Calculated properties

compound	space group	system	theory	remark	result	experiment
monoclinic Cr2MnAg2S6	C2/m, No. 12	-	DFT-LDA	-	highest spin magnetic moment among all atomic sites 3.086 μB	-
tetragonal Al5NiHf	P4/mmm, No. 123	Ti substituting for Hf (Ti_{Hf}), sublattice concentration 1/4	r2SCAN+rVV10	-	DOS near E_F (about ±0.4 eV) 0.372 states/eV per atom	-
CrRu3	P63/mmc	(0001) surface, 8.4 Å film	MGGAC	-	E_vac − E_F 4.82 eV	-
monoclinic ordered MnClBr0.5I0.5	Cm, No. 8	Ag substituting for Mn (Ag_{Mn}) (next to 3 Br and 3 Cl), sublattice concentration 1/8	PET-OMat-S (machine-learned potential)	doubtful: it includes the strain energy of another functional's geometry	substitutional energy 1.58 eV	-
(110) tetragonal ordered W0.5Mo0.5Pt2 surface	P4/mmm, No. 123	t_film = 7.8 Å	GGA-PBEsol	-	DOS near E_F (about ±0.2 eV) 0.894 states/eV per atom	-
orthorhombic FeMn3P2	Pmc21, No. 26	neutral Mn vacancy defect (v_{Mn}) (15-fold site), 24 atoms per supercell	GGA-PBEsol	-	DOS near E_F (about ±0.4 eV) 0.853 states/eV per atom; spin polarization near the Fermi level -3.17 %; total spin moment m_s of the cell 2.763 μB; highest spin magnetic moment among all atomic sites 2.448 μB	-
TlK	-	film, in (11-20) orientation,, ca. 11 Å thick	HSE06 hybrid DFT	-	calculated E_gap 0.00 eV	-
rhombohedral PtMn3S8	R-3m, No. 166	freestanding sheet, layer number N = 1	HISS	-	conduction band minimum below the vacuum level 5.60 eV	-
tetragonal ordered Ge0.8Si0.2	I41/amd, No. 141	neutral Si vacancy defect (v_{Si}), supercell of 50 atoms, under silicon-rich conditions	WC	doubtful: it includes the strain energy of another functional's geometry	defect formation energy 2.41 eV	-
BaCaNi4Ge2	P-6m2	(11-20) surface, 10.2 Å film	r2SCAN meta-GGA	-	E_vac − E_F 3.22 eV	-
alpha-copper diarsenate	-	neutral O vacancy defect (v_{O}) (site 3 of 4), 44-atom cell, chemical potentials of the pure elements	HSE06 hybrid DFT	not the ground state	defect formation energy 1.89 eV	-
(11-20) rhombohedral AuSb surface	R-3m, No. 166	t_film = 4.1 Å	HSE06 hybrid DFT	doubtful: it includes the strain energy of another functional's geometry	specific surface energy 0.34 J m-2	-
(11-20) rhombohedral ordered Mg0.4Zn0.6S0.4Te0.6 surface	R3m, No. 160	t_film = 8.4 Å	GGA-PBEsol	-	conduction band minimum below the vacuum level 3.52 eV	-
monoclinic ordered Hg0.4Zn0.6S0.8Te0.2	Cm, No. 8	-	r2SCAN meta-GGA	-	cell volume per atom 23.9 Å³ per atom	-
(110) tetragonal CdBeSe2 surface	I-42d, No. 122	t_film = 4.0 Å	r2SCAN meta-GGA	-	conduction band minimum below the vacuum level 3.35 eV	-
orthorhombic ordered Ge2.5Si4.5C	Pmm2, No. 25	-	r2SCAN+SOC	-	DOS near E_F (about ±0.4 eV) 0.031 states/eV per atom	-
hexagonal ordered W0.5Mo0.5Se2	P-6m2, No. 187	neutral Mo self-interstitial (Mo_{i}), 24 atoms per supercell	DD-r2SCANH	-	calculated occupied-unoccupied gap 0.000 eV	-
orthorhombic NaSnBr3 (sodium tin tribromide)	Cmc21, No. 36	-	HISS	-	calculated smallest direct gap 3.406 eV; harmonic mean of the directional hole effective masses 1.208 mₑ	-
tetragonal Rh3NbTi2	P4/mmm, No. 123	neutral Rh vacancy defect (v_{Rh}) (14-fold site), 24-atom cell, chemical potentials of the pure elements	HSE06 hybrid DFT	doubtful: it includes the strain energy of another functional's geometry	defect formation energy 2.28 eV	-
tetragonal Al4Co2TaTi	P4mm, No. 99	-	HSE06 hybrid DFT	-	DOS near E_F (about ±0.4 eV) 0.410 states/eV per atom	-
TaNb5Ru6	Immm	(010) surface, 10.3 Å film	GGA-PBEsol	-	specific surface energy 2.97 J m-2	-
hexagonal Co3Mo3Nb	P-6m2, No. 187	-	HSE06 hybrid DFT	-	DOS near E_F (about ±0.4 eV) 0.601 states/eV per atom; mixing energy relative to Mo4Co3 and Nb4Co3 in the P6/mmm structure -31.59 meV per atom	-
monoclinic Au3Pd8	C2/m, No. 12	Pt substituting for Au (Pt_{Au}) (next to 12 Pd), sublattice concentration 1/9	GAM	doubtful: it includes the strain energy of another functional's geometry	substitutional energy 0.31 eV	-
iodide of Millon's base (Hg2NI)	-	-	GGA-PBEsol	-	formation energy per atom 0.15 eV/atom	-
hexagonal SnAuBa	P63/mmc, No. 194	-	r2SCAN+SOC	-	formation energy per atom -0.78 eV/atom	-
HoH2O2Cl	P21/m	(010) surface, 3.6 Å film	GGA-PBEsol	-	total magnetic moment per atom 0.67 μB/atom	-
CsBH4 (cesium tetrahydridoborate)	-	film, in (001) orientation,, thickness t ≈ 14 Å (ordered-cell indices), F substitution at the outermost H sites	HSE06 hybrid DFT	-	calculated E_gap 6.30 eV	-
ScTlGeCl6	P312	-	GLLB-SC	-	calculated smallest direct gap 5.183 eV	-
rhombohedral TlCsBr2	R-3m, No. 166	Te substituting for Br (Te_{Br}), sublattice concentration 1/14	r2SCAN meta-GGA	-	unit cell dimension a 4.947 angstrom; c 24.28 angstrom; average distance from the dopant site to its 6 nearest neighbors 3.561 angstrom; volume change per atom 0.439 %	-
Pd8Te	-	film, in (110) orientation,, ≈12 Å thick, Pd → Ni substitution at the outermost Pd sites	r2SCAN meta-GGA	-	total magnetic moment per atom 0.19 μB/atom	-
orthorhombic Ru2Si	Pnma, No. 62	Cd substituting for Ru (Cd_{Ru}) (site 2 of 2), sublattice concentration 1/16	HSE12s	-	DOS near E_F (about ±0.4 eV) 0.449 states/eV per atom	-
8H-carborundum	-	In substituting for Si (In_{Si}) (site 3 of 4), 12.5% In substitution	rMGGAC	-	calculated widest band gap in the vicinity of the Fermi level 0.467 eV; calculated occupied-unoccupied gap 0.000 eV	undoped SiC (8H, P63mc): band gap 2.86 eV (indirect, exciton gap)